AlN, aluminum-on-nitrogen antisite, spin-polarized, total moment 2 μB at charge state 0 and 1 μB at charge state -1 by DD-r2SCAN (remark: such values missed their lab check) => classical (Franck-Condon) emission energy for radiative electron capture at charge 0 1.35 eV, Franck-Condon photoionization energy for electron release from charge -1 2.76 eV, vertical emission energy for radiative capture of a hole by the defect in charge state -1 3.88 eV, vertical photoionization energy for hole emission from charge state 0 5.30 eV
Si, complex formed by a substitutional sulfur impurity and a substitutional tellurium impurity, spin-polarized, total moment 0 μB at charge state +2 and 1 μB at charge state +1 by HISS (remark: such values missed their lab check) => classical (Franck-Condon) emission energy for radiative electron capture at charge +2 0.31 eV, Franck-Condon photoionization energy for electron release from charge +1 0.35 eV, vertical emission energy for radiative capture of a hole by the defect in charge state +1 1.06 eV, vertical photoionization energy for hole emission from charge state +2 1.11 eV
quartz (SiO2) (space group P3221, #154), complex formed by carbon substituting for oxygen and a lithium interstitial, spin state with total moment 2 μB for defect charge +1 and 1 μB for defect charge 0, metastable form of the defect at charge +1 by r²SCAN (remark: the pair isn't bound at some charges; such energies were too low in their lab check) => classical (Franck-Condon) emission energy for radiative electron capture at charge +1 4.37 eV, vertical photoionization energy for hole emission from charge state +1 2.23 eV
4H-SiC, complex formed by boron substituting for carbon and a carbon monovacancy, kk configuration on C sites, total magnetic moment 1 μ_B for q = 0 and 0 μ_B for q = -1 by HISS (remark: such values missed their lab check) => classical (Franck-Condon) emission energy for radiative electron capture at charge 0 0.58 eV, Franck-Condon photoionization energy for electron release from charge -1 2.13 eV, vertical emission energy for radiative capture of a hole by the defect in charge state -1 1.55 eV, vertical photoionization energy for hole emission from charge state 0 3.11 eV
monoclinic HfO2 (space group P21/c, #14), complex formed by carbon substituting for oxygen and silicon substituting for hafnium, O sublattice position coordinated by 3 Hf atoms, mean separation 2.08 Å, total spin magnetization 1 μB (charge state +3), 0 μB (charge state +2) by HISS (remark: it has rearranged away from the named sites; the host also self-traps holes; such values missed their lab check) => vertical emission energy for radiative capture of a hole by the defect in charge state +2 1.70 eV, vertical photoionization energy for hole emission from charge state +3 4.81 eV
ZnGaInO4 (space group P2/m, #10), complex formed by aluminum substituting for gallium and lithium substituting for zinc, ordered cations, spin moment of 2 μB in the +1 charge state and 1 μB in the 0 charge state by HISS (remark: the pair isn't bound at some charges; such values missed their lab check) => classical (Franck-Condon) emission energy for radiative electron capture at charge +1 1.86 eV, vertical photoionization energy for hole emission from charge state +1 2.18 eV
bixbyite In2O3 (space group Ia-3), Hg on In's site, on the In site with 6 O neighbours at a mean 2.19 Å, net spin 0 μB at charge +1 and 1 μB at charge 0 by DD-r2SCAN (remark: a lower electronic state was found; such values missed their lab check) => classical (Franck-Condon) emission energy for radiative electron capture at charge +1 1.20 eV, Franck-Condon photoionization energy for electron release from charge 0 3.18 eV
α-Al2O3 (space group R-3c, #167), complex formed by nitrogen substituting for oxygen and an oxygen monovacancy, spin state with total moment 1 μB for defect charge +2 and 0 μB for defect charge +1, metastable form of the defect at charge +2 by HISS (remark: such values missed their lab check) => classical (Franck-Condon) emission energy for radiative electron capture at charge +2 5.42 eV, Franck-Condon photoionization energy for electron release from charge +1 8.72 eV, vertical emission energy for radiative capture of a hole by the defect in charge state +1 0.73 eV, vertical photoionization energy for hole emission from charge state +2 4.03 eV
β-Ga2O3 (space group C2/m, #12), sodium substituting for gallium, Ga sublattice position coordinated by 6 O atoms, mean separation 2.00 Å, total spin magnetization 1 μB (charge state -1), 0 μB (charge state -2) by r²SCAN (remark: such energies were too low in their lab check) => classical (Franck-Condon) emission energy for radiative electron capture at charge -1 1.78 eV, Franck-Condon photoionization energy for electron release from charge -2 2.76 eV
beta-Si3N4 (space group P63/m, #176), complex formed by carbon substituting for nitrogen and a nitrogen monovacancy, at N sites with 3 Si neighbors (average 1.74 Å) and 3 Si neighbors (average 1.74 Å), spin moment 1 μB in the -1 charge state and 0 μB in the -2 charge state, with the -1 charge state in a metastable structure by HISS (remark: the pair isn't bound at some charges; such values missed their lab check) => classical (Franck-Condon) emission energy for radiative electron capture at charge -1 1.39 eV, Franck-Condon photoionization energy for electron release from charge -2 3.51 eV, vertical emission energy for radiative capture of a hole by the defect in charge state -2 3.12 eV, vertical photoionization energy for hole emission from charge state -1 5.23 eV
Ge, complex formed by a substitutional sulfur impurity and a substitutional tin impurity, spin-polarized, total moment 1 μB at charge state +1 and 0 μB at charge state 0 by DD-r2SCAN (remark: it has rearranged away from the named sites; such values missed their lab check) => classical (Franck-Condon) emission energy for radiative electron capture at charge +1 0.19 eV, vertical photoionization energy for hole emission from charge state +1 0.51 eV